Crystal & Space group & Functional & Theoretical band gap [eV] & measured \\
\hline
K2PtI4 & P4/mmm & HSE06 hybrid DFT & 2.16 & - \\
magnesium hafnium nitride (MgHfN2) & R-3m, no. 166 & DD-r2SCANH with spin-orbit coupling & 2.43 & - \\
potassium cobalt selenide (KCo2Se2) & Pnma, no. 62 & r2SCAN+rVV10 & 0.00 & - \\
κ-Ga2O3 & Pna21 & r2SCAN meta-GGA & 3.16 & band gap 4.9 eV (κ) \\
BiTeF & P3m1, no. 156 & HSE06 hybrid DFT & 1.57 & - \\
Cs2CuF4 & I4/mmm & r2SCAN meta-GGA & 0.72 & - \\
cesium indium chloride (Cs3InCl6) & P21/c, no. 14 & DD-RSH-CAM with spin-orbit coupling & 7.71 & - \\
beryllium chromium nitride (Be3CrN4) & Pmn21, no. 31 & HSE06 hybrid DFT & 2.88 & - \\
sodium titanium oxide (NaTiO2) & I41/amd, no. 141 & r2SCAN meta-GGA & 0.68 & - \\
Mn4La6P4O7 & Pccm, no. 49 & r2SCAN meta-GGA & 0.80 & - \\
lutetium magnesium vanadium oxide (LuMgV2O6) & P1, no. 1 & r2SCAN+U & 0.58 & - \\
ordered LiLaSb1.5As0.5 & P4mm, no. 99 & r2SCAN+rVV10 & 0.00 & - \\
NiTeO3 & R-3, no. 148 & r2SCAN+rVV10 & 2.20 & - \\
iron zirconium fluoride (FeZrF6) & C2/m, no. 12 & r2SCAN meta-GGA & 1.14 & - \\
rock-salt RbF & Fm-3m & B3LYP & 7.66 & band gap 10.3 eV (NaCl structure) \\
calcium copper iron nitride (Ca2CuFeN2) & P42/mcm, no. 132 & r2SCAN meta-GGA & 0.06 & - \\